First-principles data

Calculations on the Ge-Cl pair (Ge_{Si}–Cl_{i}) in Si (charge state +1) with r2SCAN (remark: such values missed their lab check; one k-point can split like atoms by about 0.3 eV; the frozen core may make Si's shifts 10 to 20% too large) yield a defect-induced change in the 2p binding energy of one silicon atom 1.5 Å from the center of the defect (initial-state model, relative to the perfect crystal) of 1.08 eV, a defect-induced change in the 2p binding energy of one silicon atom 2.7 Å from the center of the defect (initial-state model, relative to the perfect crystal) of 0.44 eV, a defect-induced change in the 2p binding energy of one silicon atom 3.1 Å from the center of the defect (initial-state model, relative to the perfect crystal) of 0.35 eV, a defect-induced change in the 2p binding energy of one silicon atom 3.2 Å from the center of the defect (initial-state model, relative to the perfect crystal) of 0.40 eV, a defect-induced change in the 2p binding energy of one silicon atom 3.3 Å from the center of the defect (initial-state model, relative to the perfect crystal) of 1.02 eV and a defect-induced change in the 2p binding energy of one silicon atom 3.5 Å from the center of the defect (initial-state model, relative to the perfect crystal) of 0.36 eV.